Simulation summary

When the (0001) surface of 4H-Ag (space group P63/mmc) (11.7 Å film) is calculated with PBE+D2 (remark: doubtful: it includes the strain energy of another functional's geometry), the surface energy is 1.4 J/m². In experiments on Ag (Fm-3m), the mean surface energy is 1.1 J/m² (at the melting point).